DFT results

transition-state theory on optB88-vdW//r2SCAN+rVV10 gives the reaction RuO4 → RuO3* + O* on bare W(110) (1.13 nm² cell, gas at 10 Pa) (remark: r2SCAN+rVV10 missed its lab check on sticking probabilities; a higher saddle may lie on the way; a lower, reacted state exists; an upper limit; no saddle was found; other bonds change too) a log10 of the net rate per site in s⁻¹ at 150 °C, for this reaction in the absence of competing ones of 4.3, a log10 of the net rate per site in s⁻¹ at 250 °C, for this reaction in the absence of competing ones of 4.3, a log10 of the net rate per site in s⁻¹ at 350 °C, for this reaction in the absence of competing ones of 4.2 and a log10 of the net rate per site in s⁻¹ at 450 °C, for this reaction in the absence of competing ones of 4.2.

transition-state theory on rev-vdW-DF2//r2SCAN+rVV10 gives the reaction [C5H9O2]* + Ru(tmm)(CO)3 → [C5H9O2]Ru(tmm)(CO)2* + CO (Ru(tmm)(CO)3 = tricarbonyl(trimethylenemethane)ruthenium) at a full inhibitor layer of pivalic acid (bound by tBuCOOH + OH* → C5H9O2* + H2O; 2.8 per nm²) on amorphous SiO2 with 4.1 OH per nm² (1.45 nm² cell, gas at 10 Pa) (remark: not checked against measurements; an unconfirmed saddle; one patch of a glass that a learned potential made; the slab has a lower form; with estimated vibrations) a log10 of the net rate per site in s⁻¹ at 150 °C, for this reaction in the absence of competing ones of -20.7, a log10 of the net rate per site in s⁻¹ at 250 °C, for this reaction in the absence of competing ones of -17.1 and a log10 of the net rate per site in s⁻¹ at 350 °C, for this reaction in the absence of competing ones of -14.6.

transition-state theory on optB88-vdW//r2SCAN+rVV10 predicts that the reaction [C4H9S]* + HfCpCl3 → Cl* + [C4H9S]Hf(C5H5)Cl2 (HfCpCl3 = trichloro(cyclopentadienyl)hafnium) at a full inhibitor layer of butanethiol (bound by BuSH → C4H9S* + ½ H2; 5.7 per nm²) on clean Ru(0001) (1.57 nm² cell, gas at 10 Pa) (remark: not checked against measurements; from a constrained structure, not a true saddle; the final products' energy is unknown; with estimated vibrations) has a log10 of the net rate per site in s⁻¹ at 150 °C, for this reaction in the absence of competing ones of -49.2, a log10 of the net rate per site in s⁻¹ at 250 °C, for this reaction in the absence of competing ones of -40.2 and a log10 of the net rate per site in s⁻¹ at 350 °C, for this reaction in the absence of competing ones of -34.0.

transition-state theory on optB88-vdW//r2SCAN+rVV10 gives the reaction N-H* + Si3H8 → N-SiH(SiH3)2* + H2 on amorphous Si$_3$N$_4$ with 4.3 NH$_2$ and 4.3 NH per 100 Å² of surface (1.16 nm² cell, gas at 10 Pa) (remark: r2SCAN+rVV10 missed its lab check on sticking probabilities; a higher saddle may lie on the way; a lower path may exist; its edge-sharing tetrahedra may be unusually reactive; one patch of a glass that a learned potential made; the slab has a lower form; with estimated vibrations) a log10 of the net rate per site in s⁻¹ at 150 °C, for this reaction in the absence of competing ones of -10.8, a log10 of the net rate per site in s⁻¹ at 250 °C, for this reaction in the absence of competing ones of -9.1, a log10 of the net rate per site in s⁻¹ at 350 °C, for this reaction in the absence of competing ones of -7.9 and a log10 of the net rate per site in s⁻¹ at 450 °C, for this reaction in the absence of competing ones of -7.1.

transition-state theory on r2SCAN+rVV10 gives the reaction O-H* + Hf(NMe2)4 → O-Hf(NMe2)3* + HNMe2 (Hf(NMe2)4 = tetrakis(dimethylamido)hafnium) at a full inhibitor layer of pivalic acid (bound by tBuCOOH + OH* → C5H9O2* + H2O; 3.3 per nm²) on a-HfO$_2$ with an OH site density of 6.7 sites/nm² (1.19 nm² cell, gas at 10 Pa) (remark: not checked against measurements; a surface atom is drawn up, over an unknown barrier; an unconfirmed saddle; one patch of a glass that a learned potential made; with estimated vibrations) a log10 of the net rate per site in s⁻¹ at 150 °C, for this reaction in the absence of competing ones of -28.7, a log10 of the net rate per site in s⁻¹ at 250 °C, for this reaction in the absence of competing ones of -24.3 and a log10 of the net rate per site in s⁻¹ at 350 °C, for this reaction in the absence of competing ones of -21.2.

transition-state theory on r2SCAN+rVV10 predicts that the reaction O-H* + Si(nBu)(OH)3 → O-Si(nBu)(OH)2* + H2O (Si(nBu)(OH)3 = butyltrihydroxysilane) on a-Al$_2$O$_3$ with an OH site density of 7.2 sites/nm² (1.11 nm² cell, gas at 10 Pa) (remark: this method missed its lab check on sticking probabilities; a lower path may exist; one patch of a glass that a learned potential made; the saddle covers only part of the step; the slab has a lower form; with estimated vibrations) has a log10 of the net rate per site in s⁻¹ at 150 °C, for this reaction in the absence of competing ones of -0.9, a log10 of the net rate per site in s⁻¹ at 250 °C, for this reaction in the absence of competing ones of 1.6, a log10 of the net rate per site in s⁻¹ at 350 °C, for this reaction in the absence of competing ones of 2.2 and a log10 of the net rate per site in s⁻¹ at 450 °C, for this reaction in the absence of competing ones of 1.3.